Relaxed structures from a DFT study of B on Al's site at the As core of the perfect 60° dislocation in AlAs (F-43m)

They can include metastable forms and reference structures, such as a clean host or a free molecule. Learned potentials proposed many of the starting structures, and made any amorphous part.

The defect in the dipole's cell (Al287As288B, charge -2), relaxed in r2SCAN:
576
Lattice="18.933 -19.7561 -0.9002 22.6942 19.7561 0.4501 0 0 16.0645" pbc="T T T"
As 24.8 -0.431 -0.26
As 23.017 -3.706 -0.013
Al 18.329 -2.873 -0.028
Al 25.331 -2.857 -0.011
As 20.877 -6.992 0.148
Al 23.187 -6.167 0.121
As 16.09 -3.752 0.069
As 30.373 -3.412 0.133
As 20.658 -16.866 0.206
Al 23.031 -16.033 0.204
As 23.199 -13.563 0.23
Al 25.561 -12.77 0.242
As 25.619 -10.277 0.215
Al 20.932 -9.454 0.213
Al 27.963 -9.432 0.248
As 27.975 -6.914 0.177
Al 16.258 -6.194 0.219
Al 30.316 -5.971 0.23
Al 16.121 -16.056 0.264
As 16.279 -13.597 0.327
Al 18.581 -12.749 0.263
As 18.626 -10.29 0.264
Al 14.061 -9.497 0.388
As 14.006 -7.071 0.391
B 11.583 -3.129 0.399
Al 32.943 -2.761 0.406
As 11.227 -1.043 0.381
As 11.778 -10.313 0.514
Al 9.509 -6.361 0.608
As 33.719 -0.406 0.604
As 40.486 -0.43 0.587
Al 36.047 0.407 0.594
As 7.178 -7.029 0.732
As 9.676 -3.957 0.674
As 36.521 2.843 0.783
Al 5.183 -2.834 0.882
Al 34.475 7.029 0.906
Al 1.225 0.452 1.041
Al 32.146 3.948 0.985
As 32.159 6.353 1.021
As 5.764 -0.416 1.07
Al 8.198 0.331 1.077
As 8.851 2.755 1.137
Al 29.86 10.301 1.121
As 29.863 3.246 1.224
As 11.328 6.011 1.236
Al 27.585 7.097 1.248
As 13.673 9.453 1.239
As 27.551 9.529 1.238
Al 30.325 0.863 1.251
Al 11.351 3.467 1.269
As 25.332 6.186 1.328
Al 13.662 6.932 1.302
As 20.684 9.447 1.336
Al 16.022 10.276 1.305
Al 22.993 10.292 1.312
As 16.092 12.762 1.294
As 23.054 12.754 1.331
Al 18.452 13.571 1.341
Al 25.358 13.624 1.293
As 16.252 2.843 1.441
Al 25.489 3.73 1.394
As 18.412 6.151 1.377
Al 20.724 6.983 1.373
As 18.664 16.036 1.39
As 25.552 16.078 1.367
Al 21.04 16.89 1.404
As 23.23 2.862 1.489
Al 18.565 3.686 1.47
As 14.443 -0.511 1.556
Al 16.682 0.396 1.647
As 21.363 -0.435 1.73
As 28.272 -0.344 1.728
Al 23.636 0.419 1.723
As 19.507 -3.712 2.007
As 26.621 -3.647 2.037
Al 14.868 -2.911 2.015
Al 21.794 -2.875 1.968
As 24.4 -6.974 2.144
Al 19.697 -6.168 2.148
Al 28.964 -2.717 2.062
Al 19.541 -16.032 2.224
Al 22.046 -12.738 2.24
As 22.102 -10.27 2.224
Al 24.433 -9.45 2.214
As 17.416 -7.013 2.227
Al 26.729 -6.122 2.163
As 12.618 -3.766 2.161
As 17.214 -16.898 2.261
As 19.718 -13.571 2.265
As 29.123 -10.321 2.274
Al 17.479 -9.464 2.278
As 31.483 -6.888 2.265
Al 15.17 -12.752 2.351
As 15.194 -10.308 2.383
Al 12.829 -6.21 2.366
Al 33.869 -6.138 2.399
As 34.043 -3.666 2.438
Al 10.626 -9.549 2.544
Al 36.477 -2.867 2.503
Al 32.548 0.663 2.52
As 10.604 -7.145 2.603
As 37.065 -0.45 2.618
Al 39.421 0.421 2.615
Al 8.545 -3.1 2.722
Al 6.071 -6.2 2.758
As 6.212 -3.766 2.835
Al 35.47 3.753 2.806
As 33.188 3.017 2.941
As 35.576 6.188 2.891
As 2.316 -0.4 3.041
As 9.054 -0.718 3.094
Al 4.694 0.449 3.078
As 5.241 2.881 3.111
Al 7.675 3.63 3.142
Al 31.014 7.093 3.061
As 30.993 9.509 3.11
As 7.785 6.123 3.158
As 28.723 6.314 3.248
Al 10.158 6.908 3.226
Al 12.509 10.34 3.229
Al 26.412 10.343 3.246
As 12.668 2.739 3.304
Al 28.791 3.886 3.298
As 14.886 6.134 3.334
Al 24.181 7.006 3.337
As 17.197 9.446 3.323
As 24.132 9.464 3.312
Al 19.529 10.272 3.342
As 19.6 12.739 3.347
As 26.454 12.781 3.283
Al 21.93 13.585 3.346
As 26.606 2.906 3.425
Al 14.997 3.648 3.411
As 21.891 6.161 3.387
Al 17.22 6.969 3.372
As 22.145 16.045 3.402
Al 24.483 16.925 3.388
Al 13.153 0.276 3.461
As 19.772 2.859 3.5
Al 22.06 3.701 3.48
As 17.886 -0.437 3.699
Al 20.158 0.41 3.699
Al 27.109 0.497 3.702
As 24.854 -0.418 3.764
As 23.021 -3.7 4.004
Al 18.287 -2.877 3.977
Al 25.338 -2.853 4.006
Al 23.188 -6.163 4.137
As 16.028 -3.746 4.06
As 30.354 -3.423 4.142
As 20.665 -16.866 4.223
Al 23.036 -16.033 4.222
As 23.2 -13.563 4.248
As 25.618 -10.277 4.232
Al 20.932 -9.452 4.23
As 20.876 -6.988 4.165
As 27.971 -6.916 4.193
Al 16.245 -6.187 4.226
Al 30.311 -5.975 4.243
Al 16.108 -16.059 4.279
As 16.276 -13.599 4.345
Al 25.561 -12.769 4.26
Al 18.579 -12.749 4.28
As 18.625 -10.289 4.282
Al 27.962 -9.433 4.265
Al 11.629 -3.009 4.342
Al 14.044 -9.467 4.388
As 13.975 -7.024 4.372
Al 32.897 -2.746 4.425
As 11.14 -0.626 4.383
As 11.773 -10.32 4.53
Al 9.463 -6.375 4.63
As 40.516 -0.438 4.605
As 33.514 -0.339 4.564
Al 35.929 0.42 4.601
As 7.143 -7.054 4.748
As 9.463 -3.99 4.737
As 36.498 2.843 4.794
Al 5.213 -2.841 4.875
Al 34.468 7.017 4.921
Al 32.152 3.894 4.996
As 32.156 6.311 5.039
As 5.763 -0.422 5.089
Al 8.2 0.337 5.089
Al 1.243 0.452 5.057
Al 29.841 10.287 5.135
As 8.858 2.76 5.152
Al 27.564 7.118 5.24
As 27.53 9.538 5.243
As 29.913 3.072 5.279
Al 11.361 3.469 5.278
As 11.331 6.016 5.253
As 25.323 6.183 5.345
Al 13.664 6.94 5.32
As 13.674 9.459 5.257
Al 16.025 10.276 5.323
Al 22.997 10.293 5.327
As 16.097 12.758 5.312
As 23.057 12.755 5.345
Al 25.364 13.622 5.308
Al 25.474 3.727 5.433
As 18.416 6.155 5.394
Al 20.729 6.985 5.391
As 20.687 9.45 5.351
Al 18.456 13.568 5.358
As 18.672 16.03 5.406
As 25.572 16.075 5.371
Al 21.046 16.886 5.419
As 16.255 2.85 5.457
As 23.218 2.86 5.505
Al 18.569 3.688 5.487
As 14.426 -0.514 5.566
As 21.357 -0.437 5.739
Al 16.668 0.399 5.664
Al 23.628 0.417 5.725
As 28.28 -0.378 5.752
As 19.487 -3.71 6.012
Al 21.779 -2.878 5.977
As 26.617 -3.655 6.058
Al 14.907 -2.91 6.078
Al 28.969 -2.748 6.09
Al 19.54 -16.034 6.238
As 22.1 -10.271 6.241
Al 24.432 -9.453 6.232
As 17.404 -7.006 6.238
As 24.396 -6.977 6.161
Al 19.688 -6.164 6.161
Al 26.726 -6.128 6.181
As 17.211 -16.897 6.272
As 19.717 -13.572 6.281
Al 22.045 -12.739 6.257
As 29.124 -10.319 6.291
Al 17.473 -9.458 6.291
As 31.484 -6.882 6.281
Al 15.168 -12.736 6.361
As 15.183 -10.287 6.387
Al 12.856 -6.254 6.422
Al 33.871 -6.132 6.408
As 12.723 -3.836 6.378
As 34.05 -3.659 6.431
Al 30.183 0.921 6.443
Al 36.483 -2.864 6.513
Al 10.624 -9.54 6.557
As 10.603 -7.135 6.613
As 37.059 -0.443 6.582
Al 39.419 0.421 6.607
Al 32.697 0.64 6.699
Al 6.056 -6.214 6.78
Al 8.463 -3.103 6.789
Al 35.489 3.759 6.832
As 6.149 -3.778 6.877
As 35.578 6.195 6.91
As 33.203 3.034 6.982
As 9.022 -0.731 7.117
As 2.317 -0.402 7.063
Al 4.693 0.443 7.097
As 5.245 2.876 7.127
Al 31.014 7.101 7.065
As 30.993 9.515 7.119
Al 7.678 3.63 7.157
Al 28.78 3.971 7.24
As 7.787 6.124 7.175
As 28.705 6.377 7.235
Al 10.161 6.91 7.243
Al 12.51 10.345 7.247
As 12.666 2.737 7.319
As 14.885 6.134 7.349
As 17.197 9.445 7.34
As 24.127 9.462 7.331
Al 26.411 10.325 7.273
As 26.443 12.765 7.306
As 26.628 2.886 7.43
Al 14.995 3.647 7.426
As 21.893 6.159 7.405
Al 17.22 6.968 7.389
Al 24.181 7.006 7.356
Al 19.529 10.272 7.358
As 19.601 12.739 7.365
Al 21.932 13.584 7.361
As 22.152 16.044 7.417
Al 24.493 16.924 7.394
Al 13.138 0.273 7.471
As 19.771 2.86 7.52
Al 22.059 3.698 7.501
As 17.887 -0.436 7.714
Al 20.162 0.412 7.716
Al 27.055 0.44 7.715
As 24.799 -0.431 7.773
As 23.004 -3.706 8.018
Al 18.316 -2.872 8.012
Al 25.322 -2.858 8.02
As 16.071 -3.741 8.114
As 20.661 -16.87 8.238
Al 23.035 -16.039 8.238
As 25.62 -10.28 8.249
Al 20.927 -9.45 8.245
As 20.868 -6.987 8.179
As 27.975 -6.915 8.21
Al 23.181 -6.166 8.152
As 30.373 -3.412 8.166
Al 16.119 -16.049 8.295
As 23.201 -13.568 8.263
Al 25.563 -12.774 8.278
Al 18.578 -12.744 8.295
As 18.619 -10.284 8.296
Al 27.964 -9.434 8.283
Al 16.254 -6.185 8.252
Al 30.317 -5.971 8.263
As 16.275 -13.586 8.357
Al 14.055 -9.478 8.419
As 13.994 -7.046 8.424
Al 32.944 -2.76 8.439
As 11.122 -0.635 8.388
As 11.776 -10.306 8.545
Al 11.63 -3.014 8.45
Al 9.461 -6.389 8.648
As 33.719 -0.405 8.636
As 40.491 -0.432 8.62
Al 36.047 0.408 8.626
As 7.14 -7.065 8.766
As 9.459 -4.004 8.759
As 36.521 2.845 8.815
Al 5.177 -2.838 8.91
Al 34.474 7.035 8.937
Al 32.147 3.949 9.017
As 5.759 -0.425 9.11
Al 8.194 0.338 9.113
Al 1.232 0.447 9.076
As 32.159 6.355 9.052
As 8.857 2.757 9.169
Al 29.84 10.275 9.153
Al 30.326 0.862 9.284
As 29.863 3.246 9.256
Al 11.36 3.465 9.295
As 11.331 6.013 9.27
Al 13.664 6.938 9.337
Al 27.578 7.084 9.281
As 13.675 9.458 9.273
As 27.533 9.512 9.271
Al 16.024 10.279 9.338
Al 22.991 10.29 9.345
As 16.094 12.764 9.327
Al 25.354 13.621 9.324
Al 25.484 3.724 9.427
As 18.411 6.15 9.41
As 25.325 6.179 9.361
Al 20.724 6.981 9.406
As 20.683 9.446 9.368
As 23.051 12.752 9.363
Al 18.455 13.572 9.373
As 18.671 16.037 9.422
As 25.548 16.074 9.396
Al 21.049 16.888 9.435
As 16.249 2.844 9.473
As 23.226 2.858 9.523
Al 18.562 3.683 9.504
As 14.414 -0.526 9.578
Al 16.657 0.391 9.676
As 21.359 -0.437 9.764
As 28.272 -0.344 9.76
Al 23.632 0.416 9.757
Al 21.783 -2.878 10.004
As 19.492 -3.71 10.051
As 26.619 -3.648 10.066
Al 14.9 -2.918 10.114
Al 28.962 -2.718 10.093
Al 24.432 -9.45 10.245
As 24.397 -6.974 10.173
Al 19.691 -6.165 10.183
Al 26.728 -6.123 10.194
As 17.213 -16.897 10.29
Al 19.542 -16.033 10.254
As 19.717 -13.571 10.294
Al 22.045 -12.738 10.269
As 22.1 -10.27 10.253
As 29.124 -10.328 10.309
Al 17.474 -9.459 10.312
As 17.407 -7.007 10.263
As 31.483 -6.89 10.298
Al 15.166 -12.741 10.383
As 15.186 -10.294 10.418
Al 33.869 -6.139 10.432
Al 12.852 -6.253 10.458
As 12.715 -3.833 10.488
As 34.045 -3.666 10.469
Al 36.479 -2.868 10.535
Al 10.622 -9.547 10.576
As 10.601 -7.142 10.633
As 37.066 -0.45 10.65
Al 39.422 0.421 10.646
Al 32.549 0.663 10.552
Al 6.053 -6.214 10.795
Al 8.458 -3.114 10.802
Al 35.47 3.755 10.837
As 6.142 -3.779 10.897
As 35.576 6.19 10.921
As 33.188 3.018 10.972
As 9.021 -0.745 11.131
As 2.32 -0.404 11.079
Al 4.702 0.438 11.123
As 5.242 2.873 11.145
Al 31.014 7.089 11.095
As 30.99 9.504 11.141
Al 7.676 3.617 11.178
As 7.787 6.113 11.194
As 12.662 2.729 11.339
Al 28.791 3.883 11.331
As 28.722 6.31 11.281
Al 10.161 6.899 11.263
As 24.124 9.458 11.347
Al 12.509 10.338 11.264
Al 26.403 10.334 11.281
As 26.438 12.771 11.319
Al 14.99 3.64 11.444
As 14.883 6.128 11.367
As 21.886 6.156 11.42
Al 17.217 6.965 11.405
Al 24.176 7 11.371
As 17.195 9.443 11.356
Al 19.527 10.269 11.375
As 19.6 12.737 11.38
Al 21.93 13.583 11.38
As 22.15 16.043 11.437
Al 24.49 16.922 11.425
Al 13.139 0.266 11.49
As 19.765 2.855 11.536
As 26.605 2.904 11.457
Al 22.054 3.697 11.514
As 17.874 -0.445 11.728
Al 20.148 0.405 11.731
Al 27.109 0.496 11.734
As 24.855 -0.419 11.796
As 23.023 -3.701 12.033
Al 18.29 -2.88 12.043
Al 25.339 -2.854 12.036
As 20.877 -6.989 12.195
As 27.971 -6.918 12.224
Al 23.188 -6.164 12.168
As 16.033 -3.743 12.168
As 30.354 -3.424 12.173
As 20.664 -16.866 12.254
Al 16.108 -16.06 12.308
Al 23.035 -16.033 12.252
As 23.199 -13.564 12.277
Al 18.578 -12.75 12.309
Al 25.561 -12.771 12.29
As 18.625 -10.29 12.31
As 25.617 -10.279 12.262
Al 20.931 -9.452 12.26
Al 27.962 -9.434 12.296
Al 16.248 -6.186 12.274
Al 30.31 -5.975 12.275
As 16.275 -13.599 12.372
Al 14.047 -9.476 12.445
As 11.117 -0.627 12.405
As 13.985 -7.038 12.462
Al 32.897 -2.747 12.455
As 11.773 -10.325 12.559
Al 11.612 -3.009 12.562
As 40.515 -0.438 12.637
As 33.514 -0.339 12.595
Al 35.928 0.42 12.631
Al 9.461 -6.389 12.667
As 7.139 -7.061 12.78
As 9.44 -4.005 12.778
As 36.497 2.843 12.825
Al 5.199 -2.84 12.943
Al 32.152 3.892 13.029
Al 34.468 7.013 12.952
As 5.781 -0.428 13.136
Al 1.241 0.451 13.09
As 32.155 6.309 13.073
Al 8.249 0.292 13.162
As 8.853 2.733 13.192
Al 29.839 10.281 13.167
As 29.913 3.069 13.312
Al 11.347 3.435 13.32
As 11.329 5.993 13.291
Al 27.563 7.114 13.272
As 13.672 9.449 13.291
As 27.527 9.534 13.275
As 16.095 12.753 13.345
Al 25.359 13.618 13.346
As 18.408 6.145 13.427
As 25.321 6.181 13.377
Al 13.658 6.926 13.355
Al 20.722 6.978 13.425
As 20.683 9.445 13.385
Al 16.021 10.27 13.356
Al 22.993 10.289 13.362
As 23.053 12.752 13.381
Al 18.454 13.566 13.39
As 18.671 16.028 13.438
As 25.562 16.072 13.423
As 16.24 2.831 13.492
As 23.218 2.859 13.537
Al 18.556 3.677 13.522
Al 25.473 3.726 13.465
Al 21.045 16.885 13.451
As 14.404 -0.533 13.602
Al 16.652 0.377 13.695
As 21.358 -0.439 13.768
As 28.281 -0.379 13.784
Al 23.628 0.417 13.755
Al 21.796 -2.877 14.012
As 19.513 -3.715 14.052
As 26.62 -3.655 14.088
Al 28.97 -2.748 14.121
As 24.397 -6.977 14.191
Al 19.697 -6.17 14.197
Al 26.727 -6.128 14.211
Al 14.822 -2.925 14.172
As 17.21 -16.898 14.302
Al 19.539 -16.033 14.268
As 19.716 -13.572 14.31
Al 22.044 -12.739 14.286
As 22.1 -10.271 14.271
As 29.123 -10.323 14.322
Al 17.48 -9.465 14.325
Al 24.432 -9.452 14.261
As 17.416 -7.015 14.274
As 31.482 -6.884 14.312
Al 15.172 -12.751 14.396
As 15.195 -10.308 14.427
Al 33.869 -6.135 14.44
Al 12.84 -6.231 14.496
As 34.048 -3.66 14.462
Al 36.48 -2.864 14.544
Al 30.184 0.918 14.479
Al 10.627 -9.557 14.588
As 10.607 -7.157 14.641
As 37.056 -0.444 14.614
Al 39.416 0.421 14.636
As 12.605 -3.806 14.674
Al 32.698 0.639 14.732
Al 6.06 -6.22 14.814
Al 8.479 -3.121 14.839
As 6.166 -3.788 14.934
Al 35.489 3.757 14.864
As 35.579 6.191 14.942
As 33.204 3.032 15.015
As 2.313 -0.401 15.097
Al 4.69 0.448 15.125
Al 31.013 7.099 15.098
As 9.095 -0.783 15.198
As 5.24 2.88 15.159
Al 7.675 3.627 15.187
As 7.785 6.121 15.205
As 30.993 9.513 15.152
Al 28.781 3.971 15.273
As 28.705 6.376 15.267
Al 10.159 6.905 15.272
Al 12.509 10.341 15.278
Al 26.413 10.324 15.307
As 26.446 12.764 15.341
As 12.621 2.648 15.373
As 14.868 6.096 15.382
As 21.893 6.158 15.438
Al 17.205 6.949 15.421
Al 24.181 7.006 15.388
As 17.189 9.43 15.373
As 24.128 9.461 15.365
Al 19.522 10.264 15.391
As 19.596 12.733 15.398
Al 21.927 13.581 15.396
Al 24.482 16.925 15.437
Al 13.113 0.17 15.543
As 26.628 2.886 15.462
Al 14.962 3.596 15.464
Al 22.058 3.698 15.532
As 22.144 16.042 15.454
As 19.771 2.858 15.551
As 17.891 -0.44 15.742
Al 20.165 0.41 15.745
Al 27.056 0.44 15.747
